Computed values

DFT-r2SCAN predicts that an AuTa₄(010) slab (space group Fmmm, no. 69) (film 9.0 angstroms in thickness) has a surface energy of 2.20 J/m^2.